Ni2RuInC [P4/mmm, No. 123] by r2SCAN => Ru quadrupolar coupling constant CQ (absolute value) 79.3 MHz, max. NQR freq. (Ru) 23.8 MHz, principal EFG component Vzz at the In site 8.72 ×10²¹ V/m², EFG asymmetry parameter η at the In site 0.00, In quadrupolar coupling constant CQ (absolute value) 163 MHz, max. NQR freq. (In) 27.1 MHz